crystal; case; theory; remark; log10 of the rate constant of crossing the barrier in s⁻¹ (from the adsorbed state, 300 °C); log10 of the rate constant of crossing the barrier in s⁻¹ (from the adsorbed state, 400 °C)
α-cristobalite SiO2(101) with 4.9 single silanols per nm²; "reaction O-SiMe2Cl* + NH3 → O-SiMe2(NH2)* + HCl (co-reactant's ligand exchange; following O-H* + SiMe2Cl2 → O-SiMe2Cl* + HCl; the grafted Si is bonded to one O of the surface), 1.63 nm² cell"; transition-state theory on HSE06-D3(BJ)//r²SCAN+rVV10; "r2SCAN+rVV10 missed its lab check on barriers; a higher saddle may lie on the way; the products lie above the transition state"; 3.6; 4.7